Computed values

Compound & Space group & System & Theory & Remark & Result \\
\hline
MnP-type NiSi & - & +2.25% shear deformation between [001] and [010] & DFT-r2SCAN & - & average nearest-neighbour interatomic distance 2.264 Å; minimum first-shell distance around Ni 2.264 Å; distance from Ni to its farthest first-shell neighbor 2.731 Å \\
Ca5P8 & C2/m & (001) in-plane biaxial strain of +2%, no out-of-plane cell relaxation & DFT-HSE06 & - & average nearest-neighbour interatomic distance 2.464 Å; minimum first-shell distance around P 2.155 Å; distance from P to its farthest first-shell neighbor 2.294 Å \\
Mn2WMgB4 & Pmmm & keeping the MgCrMn2B4 lattice & DFT-r2SCAN & - & average nearest-neighbour interatomic distance 1.967 Å; average distance from the W site to its 12 nearest neighbors 2.303 Å \\
GaCu2Ca & R-3m & keeping the CaCu2Al lattice & DFT-r2SCAN & - & average nearest-neighbour interatomic distance 2.563 Å; average distance from the Ga site to its 6 nearest neighbors 2.465 Å \\
Au2CuSn4 & C2/m & +4.5% biaxial strain in the (010) plane, other dimensions held & DFT-r2SCAN & - & average nearest-neighbour interatomic distance 2.788 Å; distance from Cu to its farthest first-shell neighbor 2.816 Å \\
Ag3Re5 & Cmm2 & keeping the Nb5Ag3 lattice & DFT-r2SCAN & - & average nearest-neighbour interatomic distance 2.712 Å; average distance from the Re site to its 14 nearest neighbors 2.971 Å \\
MoNbS4 & - & 2D slab & DFT-r2SCAN & - & average nearest-neighbour interatomic distance 2.420 Å; z_max − z_min of the atomic positions 3.081 Å; a 5.676 Å; cell length b 6.560 Å; average distance from the Nb site to its 6 nearest neighbors 2.463 Å \\
Mg3BN3 & P4/mmm & (100) in-plane biaxial strain of +1.5%, no out-of-plane cell relaxation & DFT-HSE06 & - & average nearest-neighbour interatomic distance 1.763 Å; minimum first-shell distance around Mg 2.042 Å; distance from Mg to its farthest first-shell neighbor 2.273 Å \\
Nb7Ge & I4/mmm & uniaxially strained by +3% along [110], zero transverse strain & DFT-r2SCAN & - & average nearest-neighbour interatomic distance 2.865 Å; minimum first-shell distance around Ge 2.882 Å; distance from Ge to its farthest first-shell neighbor 2.882 Å \\
TiSc2O3 & P-3m1 & keeping the Sc2TiN3 lattice & DFT-r2SCAN & - & average nearest-neighbour interatomic distance 2.195 Å; average distance from the O site to its 6 nearest neighbors 2.204 Å \\
Mn5V4 & I4/mmm & +4.5% shear deformation between [001] and [100] & DFT-r2SCAN & - & average nearest-neighbour interatomic distance 2.418 Å; minimum first-shell distance around V 2.411 Å; distance from V to its farthest first-shell neighbor 2.541 Å \\
ZrBa2S2Te2 & I4/mmm & uniaxially strained by +3% along [001], zero transverse strain & DFT-HSE06 & - & average nearest-neighbour interatomic distance 2.905 Å; minimum first-shell distance around Te 2.959 Å; distance from Te to its farthest first-shell neighbor 2.959 Å \\
Cu8V & I4/mmm & uniaxially strained by +4.5% along [001], zero transverse strain & DFT-PBEsol & not the ground state & average nearest-neighbour interatomic distance 2.521 Å; minimum first-shell distance around Cu 2.507 Å; distance from Cu to its farthest first-shell neighbor 2.621 Å \\
FeNi3 & P4/mmm & on the lattice of FePt3 & DFT-PBEsol & - & average nearest-neighbour interatomic distance 2.702 Å; average distance from the Ni site to its 12 nearest neighbors 2.724 Å \\
Sn3S2Te & Immm & keeping the Pb3S2Te lattice & DFT-r2SCAN & - & average nearest-neighbour interatomic distance 2.995 Å; average distance from the Sn site to its 6 nearest neighbors 3.090 Å \\
VRu5ZrN7 & R3m & on the lattice of VTi5ZrN7 & DFT-r2SCAN & - & average nearest-neighbour interatomic distance 1.998 Å; average distance from the Ru site to its 6 nearest neighbors 2.155 Å \\
CaTaO3 & I4/mcm & on the lattice of SrTaO3 & DFT-r2SCAN & - & average nearest-neighbour interatomic distance 2.148 Å; average distance from the Ca site to its 12 nearest neighbors 2.863 Å \\
AuCu3InDy & Cm & keeping the DyAgCu3Au lattice & DFT-PBEsol & - & average nearest-neighbour interatomic distance 2.676 Å; average distance from the In site to its 16 nearest neighbors 3.026 Å \\
GaRuU & P-62m & uniaxially strained by +2.25% along [0001], zero transverse strain & DFT-PBEsol & - & average nearest-neighbour interatomic distance 2.686 Å; minimum first-shell distance around Ga 2.607 Å; distance from Ga to its farthest first-shell neighbor 3.222 Å \\
WBaO3 & Pm-3m & keeping the SrWO3 lattice & DFT-PBEsol & - & average nearest-neighbour interatomic distance 2.151 Å; average distance from the Ba site to its 12 nearest neighbors 2.809 Å \\
ZrNiO3 & R-3 & keeping the NiTiO3 lattice & DFT-r2SCAN & - & average nearest-neighbour interatomic distance 1.960 Å; average distance from the Zr site to its 6 nearest neighbors 2.065 Å \\
RuIr3Co4 & C2/m & spins 120° spiral & DFT-PBEsol & - & average nearest-neighbour interatomic distance 2.550 Å \\
MgIn2SiN4 & I-42m & +2.4% biaxial strain in the (001) plane, other dimensions held & DFT-HSE06 & - & average nearest-neighbour interatomic distance 1.929 Å; minimum first-shell distance around Si 1.781 Å; distance from Si to its farthest first-shell neighbor 1.781 Å \\
ordered Cd0.5Hg0.25Zn0.25Te & Cm & +1.5% shear deformation between [001] and [010] & DFT-HSE06 & - & average nearest-neighbour interatomic distance 2.751 Å; minimum first-shell distance around Hg 2.822 Å; distance from Hg to its farthest first-shell neighbor 2.835 Å \\